First-principles data

triclinic MnHg2NaCl8 in P-1
functional: HSE
calculated E_g: 1.9 eV

tetragonal Ag2CaF12 in P-4m2
functional: HSE
calculated E_g: 2.9 eV

trigonal Zn8RuSc3 in P3m1
functional: r²SCAN
calculated E_g: 0.0 eV

rhombohedral In3KCs2F12 in R-3m
functional: HSE
calculated E_g: 6.8 eV

Ba2SnS4 in P21/m
functional: r2SCAN+rVV10
calculated E_g: 2.5 eV

monoclinic TlKRb2F6 in C2/m
functional: HSE
calculated E_g: 5.8 eV

tetragonal IrRhFeW in I-4m2
functional: r²SCAN
calculated E_g: 0.0 eV

monoclinic VCs2H4F10 in P2_1/c
functional: HSE
calculated E_g: 3.6 eV

orthorhombic RhKF5 in Imma
functional: HSE
calculated E_g: 2.7 eV

monoclinic InSiTe3 in C2/m
functional: GW (G0W0@r2SCAN)
calculated E_g: 1.2 eV

rhombohedral AlAu6Ag12 in R-3
functional: r²SCAN
calculated E_g: 0.0 eV

cubic AuFe4Ti in F-43m
functional: r²SCAN
calculated E_g: 0.0 eV

triclinic C20H12ClFO2S in P-1
functional: HSE
calculated E_g: 3.2 eV

Ag7CrF12 in R-3
functional: HSE
calculated E_g: 0.0 eV

monoclinic Pt3Ca2O8 in C2/m
functional: HSE
calculated E_g: 3.2 eV

rhombohedral Co3La2Ge in R-3m
functional: r²SCAN
calculated E_g: 0.0 eV